Q: What does r²SCAN on HSE06 geometries give for a complex of Al incorporated on the Hf sublattice and an O monovacancy in hafnium dioxide (HfO₂) (space group Pca2₁, No. 29) (charge +2, spin 1/2, on the O site with 4 Hf at a mean 2.18 Å, about C1 symmetry, nucleus: O with 1 Al at 1.96 Å and 2 Hf at 2.05 to 2.17 Å, 2.38 Å from the atom with the most spin) (remark: the electron may be partly the host's own; in a test radical the isotropic part was over 25% off the all-electron value)?
A: The isotropic ¹⁷O hyperfine coupling a is -46.5 MHz and the axial ¹⁷O hyperfine coupling b (A∥ = a + 2b) is -35.2 MHz.